Computed values

Formula, System, Theory, Remark, Mean initial-state ΔEB(Zn 1s) for the 23 sites with Zn–O coordination number 4 (zero at the mean of all Zn sites) [eV], Mean initial-state ΔEB(Zn 1s) for the 5 sites with Zn–O coordination number 5 (zero at the mean of all Zn sites) [eV]
amorphous indium gallium zinc oxide with an atomic ratio of In:Ga:Zn = 2:1:2, "28 Zn atoms, defect-free, quenched sample 5", r2SCAN meta-GGA, not checked against measurements; a learned potential made the glass, 0.07, -0.34